| Compound | Symmetry | System | Functional | Result |
|---|---|---|---|---|
| Hg$_{2}$SiS$_{4}$(101) surface | #121 | 10.1 Å slab | GGA-PBEsol | electron affinity 4.52 eV |
| ZrTiO4 | P2/c | - | r²SCAN | hole mass (harmonic mean over directions) 1.502 m_e |